Simulation summary

| Crystal | Symmetry | Case | lab value | Functional | Result |
|---|---|---|---|---|---|
| hexagonal Bi2Ge2Te5 | P-3m1 | - | - | HSE06 | calculated band gap 1.04 eV |
| BaVS3 | Cmc21 | - | - | a test of r²SCAN+rVV10's magnetic order (no splitting calculated) | mean altermagnetic splitting in HSE06 0.000 eV |
| LaYAl2O6 | Pmc21 | - | - | PBE | net magnetic moment 0.00 μB per atom |
| YbMgGa | P-62m | - | - | r²SCAN | volume 22.9 Å³ per atom |
| Tl2Pb2Sb2Te3 | R-3m | no spin | - | r²SCAN+rVV10 | volume 34.7 Å³ per atom |
| NaLiCu2O2 | Imm2 | - | - | r²SCAN | volume 13.5 Å³ per atom |
| IrCu3H6 | R-3m | - | - | r²SCAN | density 6.48 g/cm³; energy above competing phases 42 meV/atom; cohesive energy 3.24 eV/atom |
| Bi3SBr7 | P3m1 | - | - | r²SCAN+D4 | volume 34.0 Å³ per atom |
| NaAg6O8 | Fm-3m | - | - | r²SCAN | net magnetic moment 0.00 μB per atom |
| BeWO4 | I41/a | no spin | - | r²SCAN | shear modulus 120 GPa; Young's modulus 311 GPa |
| CaCdCr4Te8 | F-43m | - | - | r²SCAN fit to orders, mean field | mean-field Curie temperature by the fit to orders 426 K |
| cubic perovskite CsHgF3 | Pm-3m | - | - | HSE06 | calculated least direct gap 4.96 eV |
| Tl2SnF6 | P-3m1 | - | - | DD-RSH-CAM with spin-orbit coupling | calculated excess of the least direct gap over the band gap by DD-RSH-CAM 0.14 eV |
| KFeCl4 | C2 | - | - | r²SCAN+U+rVV10 | largest atomic moment 3.89 μB; magnetisation 0.00 T; lead of parallel spins over the best other order -4.8 meV per magnetic atom |
| BaSbBr | Pnma | - | - | HSE06 | calculated least direct gap 1.21 eV |
| Mo5O14Cl2 | Cm | - | - | r²SCAN | formation energy -1.94 eV per atom |
| Na4NiOF4 | R-3m | - | - | r²SCAN+U | volume 11.5 Å³ per atom |
| Ba3Ir4Sn4 | I-43m | - | - | PBE | volume 25.9 Å³ per atom |
| TiCuGe | P63/mmc | - | - | r²SCAN | calculated band gap 0.00 eV |
| NaCrTcO4 | Cmc21 | - | - | r²SCAN+U | largest atomic moment 2.30 μB; magnetisation 0.00 T; lead of parallel spins over the best other order -131 meV per magnetic atom |
| SrNiTeO6 | R3 | - | - | r²SCAN+U | net magnetic moment 0.00 μB per atom |
| Li2CuAuTe2 | P-4m2 | - | - | r²SCAN | volume 22.0 Å³ per atom |
| WSi2N4 | P-6m2 | - | - | r²SCAN | volume 11.3 Å³ per atom |
| MnThTa2O6 | Imm2 | - | - | r²SCAN+U | largest atomic moment 4.07 μB; magnetisation 0.00 T; lead of parallel spins over the best other order -17 meV per magnetic atom |
| AlCrVO7 | P1 | - | - | r²SCAN+U | volume 17.8 Å³ per atom |
| Li2CrO4 | I-4 | no spin | Li2CrO4 (phenacite structure, R-3): density = 2.426 g/cm³ | PBE | density 2.38 g/cm³; cohesive energy 4.87 eV/atom |
| Pb2Mn3(HPO4)2(PO4)2 | P21/c | - | - | r²SCAN | calculated least direct gap 3.10 eV |
| Gd2IrPt3 | R-3m | - | - | r²SCAN | net magnetic moment 2.42 μB per atom |
| K2MnVBr6 | P21/c | - | - | r²SCAN+U | calculated band gap 2.46 eV |
| GdMg4Pd3Ag2 | P2/m | - | - | r²SCAN | volume 18.0 Å³ per atom |
| KGdSiS4 | P21 | - | - | r²SCAN | calculated least direct gap 2.98 eV |
| TiSiO4 | P63mc | - | - | r²SCAN | formation energy -3.09 eV per atom |